Calculated properties

## Hf0.5Zr0.5O2:Sc (Pca2₁, 6.25% cation-site substitution, 1.56% of O sites vacant for charge balance), zero stress, one Hf15Zr15Sc2O63 SQS supercell, coherent switching path through the t-phase
LDA results
remark: the same calculation in r2SCAN+rVV10 missed its lab check; real films switch at far lower fields
Ec (intrinsic, max. path slope, forward): 10.9 MV/cm
ideal coercive field from the steepest point of the switching energy profile, backward: 10.7 MV/cm

## nitrogen-doped polar orthorhombic HfO2 (space group Pca2_1), N on 3.12% of anion sites, compensating V_O on 1.56% of O sites, polarization flipped uniformly in a stress-free Hf32O61N2 cell, polar layers and nonpolar spacers trading roles
r²SCAN+rVV10 results
remark: this method missed its lab check; another path to the same state is lower; real films switch at far lower fields
Ec (intrinsic, max. path slope, forward): 18.7 MV/cm
ideal coercive field from the steepest point of the switching energy profile, backward: 14.5 MV/cm

## ZrO2:Sr (Pca2₁, 3.12% cation-site substitution, 1.56% of O sites vacant for charge balance), (001) layer under equibiaxial strain of +1%, one Zr31SrO63 special quasi-random cell, domain-wall-free switching through Pbcm with oxygen displaced across the cation layers
r2SCAN results
remark: the same calculation in r2SCAN+rVV10 missed its lab check; real films switch at far lower fields
Ec (intrinsic, max. path slope, forward): 15.3 MV/cm
ideal coercive field from the steepest point of the switching energy profile, backward: 15.2 MV/cm

## Gd-doped wurtzite GaN with Gd on 16.7% of cation sites, (0001) epitaxial film, biaxial strain of -1%, alloy modelled by one Ga40Gd8N48 SQS, spatially uniform P reversal passing through hexagonal BN-like layers
r²SCAN+rVV10 results
remark: this method missed its lab check; real films switch at far lower fields
Ec (intrinsic, max. path slope, forward): 41.5 MV/cm
ideal coercive field from the steepest point of the switching energy profile, backward: 40.3 MV/cm

## B-doped wurtzite AlN with B on 25% of cation sites, fully relaxed, one Al36B12N48 SQS, uniform switching through the layered hexagonal (P6_3/mmc) structure
r2SCAN results
remark: the same calculation in r2SCAN+rVV10 missed its lab check; real films switch at far lower fields
Ec (intrinsic, max. path slope, forward): 29.2 MV/cm
ideal coercive field from the steepest point of the switching energy profile, backward: 32.6 MV/cm

## ZrO2 (polar orthorhombic, Pca2_1) co-doped with Al on 3.12% and Ga on 3.12% of cation sites, with charge-compensating vacancies on 1.56% of the O sublattice, zero stress, single Zr30AlGaO63 SQS cell, homogeneous polarization switching with polar and spacer layers interchanged
r²SCAN+rVV10 results
remark: this method missed its lab check; real films switch at far lower fields
Ec (intrinsic, max. path slope, forward): 5.8 MV/cm
ideal coercive field from the steepest point of the switching energy profile, backward: 3.4 MV/cm

## wurtzite Al0.75Sc0.25N with La on 16.7% of the cation sites, (0001) film at -1% biaxial strain, one quasi-random Al28Sc12La8N48 cell, uniform polarization reversal through the layered hexagonal structure
r2SCAN results
remark: the same calculation in r2SCAN+rVV10 missed its lab check; real films switch at far lower fields
Ec (intrinsic, max. path slope, forward): 31.5 MV/cm
ideal coercive field from the steepest point of the switching energy profile, backward: 32.8 MV/cm

## polar orthorhombic (Pca21) Hf0.5Zr0.5O2 with La on 6.25% of the cation sites and compensating vacancies on 1.56% of the O sites, (111) film at -2% biaxial strain, one quasi-random Hf15Zr15La2O63 cell, uniform polarization reversal with oxygen crossing the cation planes, through Pbcm
LDA results
remark: the same calculation in r2SCAN+rVV10 missed its lab check; real films switch at far lower fields
Ec (intrinsic, max. path slope, forward): 15.4 MV/cm
ideal coercive field from the steepest point of the switching energy profile, backward: 15.2 MV/cm

## polar orthorhombic (Pca21) HfO2 with Ti on 25% of the cation sites, stress-free, one quasi-random Hf24Ti8O64 cell, uniform polarization reversal through the tetragonal structure
r²SCAN+rVV10 results
remark: this method missed its lab check; the tetragonal structure is no minimum here, so the path may pass by others; real films switch at far lower fields
Ec (intrinsic, max. path slope, forward): 20.0 MV/cm
ideal coercive field from the steepest point of the switching energy profile, backward: 15.9 MV/cm

## Mg and Ta co-doped wurtzite AlN (25% and 12.5% of cation sites, respectively), (0001) epitaxial film, biaxial strain of +1%, alloy modelled by one Al30Mg12Ta6N48 SQS, spatially uniform P reversal passing through hexagonal BN-like layers
PBEsol results
remark: the same calculation in r2SCAN+rVV10 missed its lab check; real films switch at far lower fields
Ec (intrinsic, max. path slope, forward): 13.9 MV/cm
ideal coercive field from the steepest point of the switching energy profile, backward: 12.8 MV/cm

## polar orthorhombic (Pca21) ZrO2 with Y on 6.25% of the cation sites and compensating vacancies on 1.56% of the O sites, stress-free, one quasi-random Zr30Y2O63 cell, uniform polarization reversal through the tetragonal structure
r2SCAN results
remark: the same calculation in r2SCAN+rVV10 missed its lab check; real films switch at far lower fields
Ec (intrinsic, max. path slope, forward): 7.7 MV/cm
ideal coercive field from the steepest point of the switching energy profile, backward: 5.7 MV/cm

## Pca21-phase ZrO2 with Si on 6.25% of cation sites, the Si dopants taking adjacent cation planes normal to the polar phase's c axis in succession, unstressed, Zr30Si2O64 simulation cell, uniform polarization switching through a tetragonal intermediate structure
r2SCAN results
remark: the same calculation in r2SCAN+rVV10 missed its lab check; real films switch at far lower fields
Ec (intrinsic, max. path slope, forward): 19.5 MV/cm
ideal coercive field from the steepest point of the switching energy profile, backward: 18.4 MV/cm

## HfO2:Cd (Pca2₁, 9.38% cation-site substitution, 4.69% of O sites vacant for charge balance), zero stress, single Hf29Cd3O61 SQS, homogeneous polarization switching via Pbcm, O ions crossing the cation planes
PBEsol results
remark: the same calculation in r2SCAN+rVV10 missed its lab check; includes an atom's hop to another site; real films switch at far lower fields
Ec (intrinsic, max. path slope, forward): 18.7 MV/cm
ideal coercive field from the steepest point of the switching energy profile, backward: 19.5 MV/cm

## polar orthorhombic (Pca21) HfO2 with Sr on 3.12% of the cation sites and compensating vacancies on 1.56% of the O sites, (111) film at +2% biaxial strain, one quasi-random Hf31SrO63 cell, uniform polarization reversal through the tetragonal structure
PBEsol results
remark: the same calculation in r2SCAN+rVV10 missed its lab check; the tetragonal structure is no minimum here, so the path may pass by others; real films switch at far lower fields
Ec (intrinsic, max. path slope, forward): 12.3 MV/cm
ideal coercive field from the steepest point of the switching energy profile, backward: 8.1 MV/cm

## HfO2:Ba (Pca2₁, 3.12% cation-site substitution, 1.56% of O sites vacant for charge balance), (001) layer under equibiaxial strain of +1%, one Hf31BaO63 special quasi-random cell, domain-wall-free switching through Pbcm with oxygen displaced across the cation layers
LDA results
remark: the same calculation in r2SCAN+rVV10 missed its lab check; real films switch at far lower fields
Ec (intrinsic, max. path slope, forward): 19.4 MV/cm
ideal coercive field from the steepest point of the switching energy profile, backward: 18.3 MV/cm

## nitrogen-doped polar orthorhombic HfO2 (space group Pca2_1), N on 6.25% of anion sites, compensating V_O on 3.12% of O sites, polarization flipped uniformly in a stress-free Hf32O58N4 cell, polar layers and nonpolar spacers trading roles
r²SCAN+rVV10 results
remark: this method missed its lab check; real films switch at far lower fields
Ec (intrinsic, max. path slope, forward): 9.1 MV/cm
ideal coercive field from the steepest point of the switching energy profile, backward: 7.5 MV/cm